First-principles data

RbMgBiCl6 (P312), neutral H interstitial, 27-atom cell by PBEsol -> net magnetic moment of the simulation cell (spin only) 1 μ_B, maximum spin magnetic moment on a single atom 0.307 μ_B
Ti3Pt2NiSi3 (P3m1) by HSE06 -> theoretical minimum direct energy gap 1.810 eV
Sc6Ir5Pt (Cmmm), neutral missing scandium atom (VSc) (next to 7 Ir, 1 Pt and 6 Sc), 36-atom cell, from the pure elements by r2SCAN (remark: doubtful) -> energy of formation 3.87 eV
Ag4SiSe4 (Cm), substitutional cobalt impurity at the silver site (CoAg) (site 2 of 3), 1 in 16 by r2SCAN -> substitution energy 0.92 eV
Zr3Ti2NbN6 (P3m1), Sb substituting for Nb, 1 in 4 by r2SCAN -> substitution energy 6.13 eV
wurtzite CdO (P63mc), (11-20) surface, 5.4 Å film by PBEsol+D3 -> ionisation energy 5.82 eV
(110)-oriented Mn4Co3Ni surface (P4/mmm), 10.0 Å film by HSE06 -> density of states within about 0.2 eV of the Fermi energy 0.402 states/eV per atom, spin polarization near the Fermi level -35.88 %, maximum spin magnetic moment on a single atom 3.996 μ_B
CeMnNi4 (F-43m), Sm substituting for Ce, 1 in 4 by PBEsol -> density of states within about 0.4 eV of the Fermi energy 1.257 states/eV per atom, maximum spin magnetic moment on a single atom 5.270 μ_B
ZrMoN2 (P-6m2), substitutional sulfur impurity at the nitrogen site (SN) (next to 3 Mo and 2 Zr), 1 in 16 by PET-MAD-S 1.6 (machine-learned potential) -> substitution energy 0.34 eV
(10-10)-oriented Ag3CuIn3 surface (P63/mmc), 14.4 Å film by PBEsol -> density of states within about 0.2 eV of the Fermi energy 0.363 states/eV per atom
Ta4CoSi (P4/mcc), neutral missing tantalum atom (VTa), 24-atom cell by LDA -> density of states within about 0.4 eV of the Fermi energy 0.819 states/eV per atom
(010)-oriented K2AgAuS2 surface (C2/m), 9.5 Å film by HSE03 -> ionisation energy 4.90 eV
V2HfTa2C5 (R3m), neutral missing hafnium atom (Va_{Hf}), 40-atom cell, from the pure elements by r2SCAN -> energy of formation 5.91 eV
Ti3Co2Cu (P4/mmm), (110) surface, 6.3 Å film by LDA (remark: doubtful: it includes the strain energy of another functional's geometry) -> surface energy γ 2.29 J/m²
WOF3, substitutional vanadium impurity at the tungsten site in a sheet, 1 in 4 by PBEsol -> density of states within about 0.4 eV of the Fermi energy 0.419 states/eV per atom, spin polarization near the Fermi level -4.08 %, net magnetic moment of the simulation cell (spin only) 0.480 μ_B, maximum spin magnetic moment on a single atom 0.556 μ_B
(110)-oriented Co5Si surface (P4/mmm), 3.6 Å film by r2SCAN -> net spin moment 1.37 μB per atom